Simulation summary

Calculations on Ni incorporated on the Al sublattice in AlN (charge -1, spin 1, about Cs symmetry, nucleus: Al with 4 N at 1.83 to 1.91 Å, 3.13 Å from the atom with the most spin, mean of 2 alike) with r²SCAN on HSE06 geometries (remark: the isotropic part lacks core polarization) yield an isotropic ²⁷Al hyperfine coupling a of -1.85 MHz and an axial ²⁷Al hyperfine coupling b (A∥ = a + 2b) of 0.70 MHz.